{"compound": "am-InGaZnO4", "system": "O atom (bonded to 1 In, 1 Ga and 2 Zn; 3.90 Å from the defect) at interstitial H (charge -1; as a hydroxyl; nearest metals Ga at 2.6 Å, Zn at 2.6 Å, Zn at 2.8 Å, In at 2.9 Å and In at 3.1 Å)", "method": "HSE06 on r2SCAN geometries", "remark": "such values missed their lab check; a learned potential made the glass; metals trap two of the electrons, and in HSE06 such forms are almost never as stable as charge +1", "¹⁷O quadrupolar coupling constant C_Q [MHz]": 3.26}
{"compound": "amorphous WO3 slab with a surface OH density of 4.1 per nm², modeling the native oxide on tungsten", "system": "HfCl4 adsorbed on a full inhibitor layer of acetic acid (bound by AcOH + OH* → C2H3O2* + H2O; 3.4 per nm²), lateral cell area 1.46 nm², under 10 Pa of gas", "method": "transition-state theory on HSE06-D3(BJ)//r2SCAN+rVV10", "remark": "not checked against measurements; one patch of a glass that a learned potential made; with estimated vibrations", "log10 θeq of the intact molecule at 250 °C, neglecting reactions": -0.7}